formula; space group; system; theory; remark; result
the reaction Mo(NH)(PF3)2* → MoN(PF3)2* + H* on Mo/N-terminated β-Mo2N(001); -; -; harmonic transition-state theory on r2SCAN+rVV10//rev-vdW-DF2; the same calculation in rev-vdW-DF2 missed its lab check on barriers; "200 °C forward rate constant, log10(k/s⁻¹) 2.6; 300 °C forward rate constant, log10(k/s⁻¹) 4.6; 400 °C forward rate constant, log10(k/s⁻¹) 6.1; log10 of the backward rate constant in site⁻¹ s⁻¹ at 300 °C and unit coverages 5.1"
cristobalite-like GeSe2; No. 122; tantalum dopant on a germanium site (Ta_Ge); G₀W₀@r2SCAN + r2SCAN+rVV10 relaxation energies; "spin-orbit coupling matters here, and is left out; less sure for a partly filled d or f shell; a charge may not be stable; not converged with the cell's size; not checked against measurements"; (-1/-2) defect level above the top of the valence band 2.04 eV
ring cleavage of surface-bound cyclo[CCHCHCHCH] to give the open-chain species CHCHCHCHC* on Mo(321); -; -; optB88-vdW//rev-vdW-DF2; "the same calculation in rev-vdW-DF2 missed its lab check; the barrier may be far too high, as the path may not begin at the reactant's lowest pose"; forward activation barrier from the adsorbed reactant 1.24 eV
a free-standing (210) film of 14 cation layers cut from rock salt (Fm-3m) MgO; -; bare; PBEsol on r2SCAN+rVV10 geometries; not checked against measurements; "specific surface energy (mean of both faces) 1.7 J m-2; energy relative to the bulk rock salt (Fm-3m) phase 305.5 meV per cation; magnitude of the vacuum-level offset between the two faces 0.00 eV"
pristine m-HfO2(001); -; ordered monolayer of the thiol C12H23F3S (R-SH → RS* + H*, R = 12,12,12-trifluorododecyl, H* on a surface anion), 2.53 molecules per nm², 2 per cell; BEEF-vdW on rev-vdW-DF2 geometries; "not checked against measurements; includes a rearrangement of the surface"; monolayer formation energy per molecule from the uncoated substrate and the vapor (negative values favorable) -1.91 eV
wurtzite AlN with In on 4.17% of the cation sites; -; stress-free, one quasi-random Al46In2N48 cell, single domain; r2SCAN+rVV10; -; "clamped-ion piezoelectric stress constant e33 -0.45 C m⁻²; e33, ionic part 1.92 C m⁻²; clamped-ion elastic constant C33 468 GPa"
amorphous indium-gallium oxide (1:1 In:Ga); -; O atom (bonded to 2 In and 1 Ga at 1.86 to 2.18 Å), defect-free, quenched sample 3; r2SCAN; "such values missed their lab check; a learned potential made the glass"; "¹⁷O quadrupolar coupling constant C_Q 6.00 MHz; asymmetry parameter η of the electric field gradient tensor 0.42"
the gas-phase dissociative electron attachment e⁻ + PbS → Pb + S⁻; -; -; PBE0-D3(BJ)//ωB97X-D3(BJ); "not checked against measurements; an atom's spin-orbit lowering may be too small"; minimum energy thermochemically required for the reaction at 0 K 1.73 eV
a-InGaZnO (In:Ga:Zn = 2:1:2); -; "In atom (neighbours O at 2.11, 2.18, 2.18, 2.39, 2.40 and 2.44 Å; nearest metal Zn at 3.06 Å; 2.57 Å from the defect) at an O vacancy (charge +2; the missing O was bonded to 2 In, 1 Ga and 1 Zn; nearest metals Ga at 2.1 Å, Zn at 2.4 Å, In at 2.4 Å, In at 2.6 Å and Ga at 3.2 Å)"; r2SCAN; "such values missed their lab check, which had only other elements; a learned potential made the glass"; "nuclear quadrupole interaction constant C_Q(¹¹⁵In) -270 MHz; asymmetry parameter η of the electric field gradient tensor 0.70"
a single Mo adatom on TiN(111), with a full layer of O in the places of the next N, and H on one O in three; -; unreacted with the surface; PBEsol; "the same calculation in r2SCAN+rVV10 missed its lab check; rests on an intact structure that is metastable against reacting with the surface; an idealized termination"; energy required to remove the adatom from the surface to vacuum as a free atom 2.57 eV
gas-phase EI fragmentation CClBr2 + e⁻ → [CBr2]⁺ + Cl + 2e⁻; -; -; B2GP-PLYP-D3(BJ)//ωB97X-D3(BJ); not checked against measurements; minimum energy thermochemically required for the reaction at 0 K 11.63 eV
polar orthorhombic ZrO2 with Ce substituting for 18.8% of the cations; -; stress-free, one quasi-random Zr26Ce6O64 cell, uniform polarization reversal with the polar and spacer layers swapping roles; r2SCAN+rVV10; not checked against measurements; "transition-state energy for polarization switching, relative to the initial polar state 13.7 meV per formula unit; energy offset of the reversed-polarization state from the starting state, without dopant migration 1.9 meV per formula unit; switched charge density along c divided by two (Ps) 43.5 μC cm⁻²"
a-InGaZnO (In:Ga:Zn = 2:1:3); -; "O atom (bonded to 1 In and 2 Zn; 3.02 Å from the defect) at interstitial H (charge -1; as H on metal; nearest metals Zn at 1.7 Å, In at 2.0 Å, Zn at 3.0 Å, In at 3.0 Å and Zn at 3.5 Å)"; HSE06 on r2SCAN geometries; "such values missed their lab check; a learned potential made the glass; usually not the lowest form at this charge"; ¹⁷O quadrupolar coupling constant C_Q 3.70 MHz
zirconium-doped wurtzite AlN (6.25% of the cation sites) with 2.08% compensating cation vacancies; -; (0001) film at 0% biaxial strain, one quasi-random Al44Zr3N48 cell; r2SCAN; the same calculation in r2SCAN+rVV10 missed its lab check; "ε∞ (E ⊥ c) 4.43; ε∞ (E ∥ c) 4.65"
amorphous Ga2O3; -; "Ga atom (neighbours O at 1.88, 1.89, 1.94, 1.95 and 1.99 Å; nearest metal Ga at 2.90 Å; 2.34 Å from the defect) at interstitial H (charge 0; as H on metal; nearest metals Ga at 1.8 Å, Ga at 2.3 Å, Ga at 2.7 Å, Ga at 3.0 Å and Ga at 3.0 Å)"; LAK on r2SCAN geometries; "a learned potential made the glass; this form is never the stable one in HSE06"; "s-channel spin population in the atom's projector augmented-wave sphere -0.002 electrons; p contribution to the atom's net spin in its projector augmented-wave (PAW) sphere -0.001 electrons; d-orbital spin population in the atom's PAW sphere 0.004 electrons"
the reaction Ru(dmbd)(CO)* → Ru(dmbd)* + CO* on Ru(10-11); -; dmbd: 2,3-dimethylbutadiene; harmonic transition-state theory on r2SCAN+rVV10//rev-vdW-DF2; the same calculation in rev-vdW-DF2 missed its lab check on barriers; "200 °C forward rate constant, log10(k/s⁻¹) 8.3; 300 °C forward rate constant, log10(k/s⁻¹) 9.2; 400 °C forward rate constant, log10(k/s⁻¹) 9.9; log10 of the backward rate constant in site⁻¹ s⁻¹ at 300 °C and unit coverages 10.0"
reaction cyclo[CH2CH2CH2CH2CH2]* → cyclo[CH2CH2CH2CH2CH]* + H* on Si-terminated TiSi(210) (axes b < c < a); -; -; harmonic transition-state theory on optB88-vdW//rev-vdW-DF2; the same calculation in rev-vdW-DF2 missed its lab check on barriers; "200 °C forward rate constant, log10(k/s⁻¹) 1.9; 300 °C forward rate constant, log10(k/s⁻¹) 3.5; 400 °C forward rate constant, log10(k/s⁻¹) 4.7; log10 of the backward rate constant in site⁻¹ s⁻¹ at 300 °C and unit coverages 7.9; log10 of the reactive sticking probability at 300 °C -7.1"
β-Si3N4; No. 176; zinc dopant on a silicon site (Zn_Si), charge -1, spin 1/2, about Cs symmetry, nucleus: Si with 4 N at 1.72 to 1.74 Å, 1.74 Å from the atom with the most spin, mean of 2 alike; r2SCAN on HSE06 geometries; -; net spin within the atom's Voronoi cell 0.002 electrons
hexagonal GaN; -; lithium at an interstitial site (Li_i), charge +1, no free-carrier scattering, 1e20 defects/cm³, averaged over directions; HSE06 (partly with r2SCAN force constants) + T-matrix and Boltzmann transport; "the same calculation in r2SCAN missed its lab check on dopants that give free carriers; the defect's scattering is probably a little low"; "reduction in lattice thermal conductivity at room temperature 31 %; increase in inverse thermal conductivity at room temperature 1.9 m K/kW"
Cu2O(100) with 5.6 bridging OH per nm² (a model of copper's native oxide), carrying the product of RuCp2 → C10H9Ru* + H* (by C-H scission, and then H2O leaves to the gas, taking the surface's OH with it); -; reaction Ru(C5H5)(C5H4)* + H2 → RuH(C5H4)* + CpH, 1.43 nm² cell, gas at 10 Pa; transition-state theory on optB88-vdW//r2SCAN+rVV10; "not checked against measurements; the precursor's own reaction is doubtful"; "log10 of the net turnover frequency in s⁻¹ at 150 °C, neglecting competing reactions -21.2; log10 of the net turnover frequency in s⁻¹ at 250 °C, neglecting competing reactions -15.7; log10 of the net turnover frequency in s⁻¹ at 350 °C, neglecting competing reactions -12.0; log10 of the net turnover frequency in s⁻¹ at 450 °C, neglecting competing reactions -9.3"
the Σ9 (111)/(-1-15)[1-10] asymmetric tilt grain boundary in CsCl-type NiAl; -; -; r2SCAN; -; distance from the center of the largest interstitial hole to the nearest nucleus 2.07 Å
Ti(CH3CH(CH3)O)(CH3C(CH3)O) adsorbed on Al-terminated γ-TiAl(110); -; -; rev-vdW-DF2; this method missed its lab check; E_f (vs. Ti(s), CH4(g), H2O(g), H2(g)) 1.20 eV
self-trapped holes (peroxide, charge state +2) in amorphous In-Ga-O (In:Ga = 3:1); -; on atoms within a few Å of an O site at the top of the valence band, originally bonded to In at 2.01 Å, In at 2.09 Å, In at 2.11 Å; r2SCAN; "a learned potential made the glass; not checked against measurements, and a related check on crystals missed; one site in one model"; "(+2/0) defect level below the bottom of the conduction band 1.08 eV; (+2/0) defect level above the top of the valence band 0.19 eV"
an isolated pair of neutral Ga and Os atoms; -; lowest electronic state found, relative to the separate atoms; scalar-relativistic CCSD(T); "not checked against measurements; lacks spin-orbit coupling, which matters here; less sure, as one determinant describes the pair poorly"; "pair potential V(r) at r = 1.3 Å 44.43 eV; pair potential V(r) at r = 1.4 Å 28.29 eV; pair potential V(r) at r = 2 Å -0.751 eV"